Computed values

According to r2SCAN meta-GGA, tetragonal YHf2Ga9 (P4/mmm) has a total magnetic moment per atom of 0.00 Bohr magnetons per atom. According to r2SCAN meta-GGA, a cubic MgCu4In(111) slab (F-43m) has a surface formation energy of 1.37 J m⁻². According to r2SCAN meta-GGA, a cubic Er3InN(211) slab (Pm-3m) has a surface formation energy of 1.53 J m⁻². According to derived from AMSET without the carriers' screening of phonons (r2SCAN's bands fitted to HSE06's, with spin-orbit coupling), and from the phonons' Boltzmann equation (r2SCAN+rVV10), Cs2Sn2O3 (Pnma) has a maximum n-type thermoelectric figure of merit at 900 K (κ_L scaled from 300 K) of 0.464. At the Boltzmann equation in r2SCAN+rVV10, with Hg's mass set to 112.4 level, MgHgSn2P4 (I-4) (temperature: 300, mass of: Hg, mass: 112.4) shows an average lattice thermal conductivity at 300 K (BTE, r2SCAN) with the atomic mass of one element changed of 5.82 W m⁻¹ K⁻¹, a r2SCAN Boltzmann-transport lattice thermal conductivity κ_l along the best-conducting direction at 300 K after mass substitution on one element of 6.00 W m⁻¹ K⁻¹, a r2SCAN BTE phonon thermal conductivity κ_ph in the direction of poorest heat conduction at 300 K, with one element assigned a different mass of 5.47 W m⁻¹ K⁻¹, a ratio of maximum to minimum directional lattice thermal conductivity at 300 K from the Boltzmann transport equation with r2SCAN and an altered atomic mass for one element of 1.10, an isotopically pure average lattice thermal conductivity at 300 K (r2SCAN, BTE, one element's mass changed) of 5.93 W m⁻¹ K⁻¹ and an average phonon linewidth-to-frequency ratio at 300 K from the r2SCAN Boltzmann transport equation with the mass of one element modified of 0.88 %. At the Boltzmann equation in r2SCAN, with B's mass set to 70 level, YCrB4 (Pbam) (temperature: 300, mass of: B, mass: 70.0) shows an average phonon linewidth-to-frequency ratio at 300 K from the r2SCAN Boltzmann transport equation with the mass of one element modified of 0.16 %, a relative coherence contribution to the lattice thermal conductivity at 300 K (BTE, r2SCAN, one element's mass changed) of 1.52 %, a four-phonon scattering fraction for heat-carrying modes at 300 K from the Boltzmann transport equation with r2SCAN and an altered atomic mass for one element of 1.5 % and a phonon mean free path at 50% cumulative lattice thermal conductivity at 300 K (BTE, r2SCAN, one element's mass changed) of 70.2 nm. At the Boltzmann equation in the hybrid HSE06+D3 level, trigonal BiInTe (P-3m1) (temperature: 300) (remark: relaxed again to a c axis 6% shorter than its try's) shows a mean relative phonon linewidth at 300 K (BTE, HSE06) of 1.18 % and an off-diagonal fraction κ_OD/κ_L at 300 K from phonon Boltzmann transport at the HSE06 level of 1.40 %. According to HSE06 hybrid DFT, Lu6Ge4O17 (P2/c) has a formation enthalpy of -2.88 eV atom⁻¹. According to r2SCAN+rVV10, at 300 K with vibrations, orthorhombic K6ZnBi5 (Pmmn) has an equilibrium volume at 300 K (r2SCAN + phonons) of 40.81 Å³/atom. According to r2SCAN meta-GGA, orthorhombic Zn2Al4Si5O18 (Cccm) has a bulk modulus of 139 GPa. At the r2SCAN+rVV10 level, tetragonal CdClF (P4/nmm) shows a bulk modulus of 47 GPa. At the HSE06 hybrid DFT level, benitoite (BaTiSi3O9) shows a theoretical minimum direct energy gap of 5.11 eV and a theoretical band gap with SOC of 5.08 eV. At the r2SCAN+DMFT at 600 K with a fixed double counting level, tetragonal TiMnGa2 (P4/mmm) (double counting: fixed, bands: r2scan, kelvin: 600) shows a relative change in resistivity for a tenfold reduction in the assumed scattering rate of 21 %, a thermoelectric power factor S²σ of the paramagnetic phase at 600 K from DMFT of 0.0 μW/(cm K²) and an electronic thermal conductivity at 600 K from DMFT of 12.1 W m⁻¹ K⁻¹. According to HSE06 hybrid DFT, monoclinic strontium zinc tungstate (temperature: 300) has a κ_L,c (300 K, BTE, HSE06) of 2.86 W m⁻¹ K⁻¹. At the r2SCANh level, LiNb2O5 (P-1) shows a volume of 11.4 Å³/atom. According to HSE06 hybrid DFT, monoclinic Ca2LaRuO6 (P21) (temperature: 300) (remark: without scattering by spins) has a lattice thermal conductivity along the most conductive direction at 300 K from the Boltzmann transport equation with HSE06 of 2.10 W m⁻¹ K⁻¹, a κ_L,avg (300 K, isotopically pure, BTE, HSE06) of 2.02 W m⁻¹ K⁻¹, a lattice contribution to the a-axis thermal conductivity at 300 K (HSE06 + BTE) of 2.10 W m⁻¹ K⁻¹, a κ_ph,b (300 K, HSE06 BTE) of 2.10 W m⁻¹ K⁻¹ and a κ_L,c (300 K, BTE, HSE06) of 1.95 W m⁻¹ K⁻¹. According to r2SCAN meta-GGA, hexagonal YHS (P-6m2) has a theoretical density of 4.45 g/cm3, a formation energy ΔE_cp relative to the most competing phases of -81 meV per atom and a cohesive energy of 4.91 eV atom⁻¹. According to r2SCAN meta-GGA, orthorhombic Co2FeO4 (iron cobaltite) (Imma) has a bulk modulus of 202 GPa. At the r2SCAN meta-GGA level, cubic Ca3Ti5O12 (Ia-3d) shows a theoretical minimum direct energy gap of 0.31 eV. According to r2SCAN meta-GGA, a chalcopyrite CuBSe2(102) slab has a surface formation energy of 0.38 J m⁻². At the r2SCAN+rVV10 level, tetragonal Y5CuTe4 (I4/m) shows a theoretical density of 6.03 g/cm3, a formation energy ΔE_cp relative to the most competing phases of 33 meV per atom, a cohesive energy of 4.89 eV atom⁻¹ and a DOS at E_F of 0.32 per eV per atom. At the r2SCAN meta-GGA level, tetragonal Cu2ZnGeTe4 (I-42m) shows a volume of 27.2 Å³/atom. According to r2SCAN meta-GGA, zircon-type holmium arsenate has a formation enthalpy of -2.65 eV atom⁻¹. According to r2SCAN meta-GGA, aragonite-type strontium carbonate has a total magnetic moment per atom of 0.00 Bohr magnetons per atom.